Calculated properties

Within r²SCAN, cubic ORh2Zr4 (space group Fd-3m) is found to have a volume of 17.1 Å³ per atom.